According to hybrid DFT (HSE06), the (Va_O + Y_Hf) complex in monoclinic hafnium dioxide (charge 0, spin 1/2, on the O site with 3 Hf at a mean 2.08 Å, about C1 symmetry, nucleus: Hf with 7 O at 2.04 to 2.25 Å, 3.38 Å from the atom with the most spin) (remark: hardly checked against measurements for such a metal; the orbital term is left out, and may be large; the isotropic part lacks core polarization) has a hafnium-177 hyperfine interaction tensor eigenvalue closest to zero of 15.3 MHz, an intermediate-magnitude principal value of the ¹⁷⁷Hf hyperfine tensor of 15.9 MHz and a ¹⁷⁷Hf principal hyperfine coupling constant (largest in magnitude) of 17.0 MHz.